formula; space group; case; method; remark; result
MgScNi; P31m; copper dopant on a nickel site (Cu_Ni) (9-fold site), sublattice concentration 1/9; PBEsol; -; energy of substitution 0.3 eV
MgNi4Zn; F-43m; neutral nickel on the zinc site (Ni_Zn), pure-element reservoirs, 24-atom supercell; SCAN+rVV10; doubtful: it includes the strain energy of another functional's geometry; formation energy 0.9 eV
HfZrSe3Te; C2/m; 2D sheet, 2-layer slab; r²SCAN-L; -; electron affinity χ 5.0 eV
BaIrP; Cmce; -; r²SCAN+rVV10; -; density of states within about 0.4 eV of the Fermi energy 0.431 states/eV per atom
SrCaSiO4; P2_1/m; neutral lithium interstitial (Li_i), pure-element reservoirs, 28-atom supercell; PBEsol; -; formation energy 1.2 eV
Co3In; Pm-3m; -; HSE06; -; computed E_gap 0.0 eV
YTi2Ir2; I4/mmm; -; HSE06; -; computed E_gap 0.0 eV
Ag14GaGe; Amm2; -; r2SCAN; -; "a 9.393 Å; unit cell dimension b 5.890 Å; cell length c 9.984 Å"
Ta6SbAs8P3; Cm; distant pair; HSE06; doubtful: it includes the strain energy of another functional's geometry; pair binding energy (negative = bound) -0.048 eV
ThTl2F6; P-62m; neutral F vacancy (1-fold site), 27-atom cell, from the pure elements; PBEsol; -; formation energy 5.1 eV
Fe3Ir (100); Pmmn; 6.0 Å slab; PBEsol; doubtful; "mean distance to the closest neighbouring atom 2.475 Å; slab thickness d between the centres of the outermost atoms 4.090 Å; shortest interatomic distance 2.469 Å"
LaAuZn2 (001); Cmcm; 10.1 Å slab; BEEF-vdW; -; work function Φ 4.0 eV
V5CrPd2; P-4m2; -; PBEsol; -; "mixing energy relative to V3Pd and Cr3Pd in the Pm-3n structure -2.617 meV atom⁻¹; Poisson's ratio from the Hill-averaged bulk and shear moduli 0.313; longitudinal wave speed c_L in a polycrystal 6.241 km/s; aggregate shear-wave velocity V_S 3.256 km/s; Debye temperature from elastic constants 458.5 K"
Ta4NbMo5; P4/mmm; (101) surface, 9.4 Å film; r2SCAN; -; work function Φ 3.9 eV
Ti3Ir2NiIn2Al; -; (010) film, about 13 Å thick (on the ordered crystal's own axes), with Pb for the outermost In; HSE06; -; work function Φ 4.3 eV
Pb5CdS6; P-3m1; (10-10) surface, 7.1 Å film; HISS+SOC; -; computed E_g^dir 1.554 eV
MgSc2SnO6 (10-10); P-3m1; 8.7 Å slab; r²SCAN+D3(BJ)-ATM; -; electron affinity χ 3.7 eV
Y2RhGa3 (10-10); P6_3/mmc; 9.4 Å slab; PBEsol; -; density of states within about 0.2 eV of the Fermi energy 0.502 states/eV per atom
Zr6C5O; C2/m; neutral zirconium vacancy (V_Zr) (site 1 of 2), pure-element reservoirs, 36-atom supercell; LDA; doubtful: it includes the strain energy of another functional's geometry; formation energy 7.8 eV
HfPd4Al3; R-3m; -; PBEsol; without LO-TO splitting; highest-frequency Γ mode without LO–TO splitting 294 cm⁻¹
V2CoNi2Si4; P3m1; (11-20) surface, 7.5 Å film; r2SCAN; -; work function Φ 4.4 eV
Ca2LaRuO6; Pc; sodium dopant on a calcium site (Na_Ca) (6-fold site), sublattice concentration 1/8; PBEsol+DMFT; not the ground state; "maximum dynamically screened moment of a d shell in the paramagnetic state 2.226 Bohr magnetons; highest instantaneous on-site magnetic moment of the d electrons 2.587 Bohr magnetons"
MgZrIn6; P4/mmm; copper dopant on a magnesium site (Cu_Mg), sublattice concentration 1/4; HSE06; -; energy of substitution 0.7 eV
Cd5SSe4 (100); I-4m2; 4.3 Å slab; HSE06; -; ionisation energy 6.3 eV